First-principles data

With r2SCAN+rVV10, we obtain for the etch step (*Ge)(*GeH)2GeF + H2O(g) → (*GeH)2GeF(OH) + *GeH (H2O breaking the Ge-Ge back bond) on Ge(110) surface with each topmost Ge atom bonded to one H atom (lateral cell size: 1.36 nm²) an out-of-plane dipole change per cell at the transition state (relative to the surface before reaction, positive outwards) of 0.07 e Å, a Hirshfeld charge on the reacting O atom at the transition state of -0.19 e, a Hirshfeld charge on the reacting H atom at the transition state of 0.03 e and an outward dipole moment of the cell with the products adsorbed, relative to the unreacted surface of -0.03 e Å.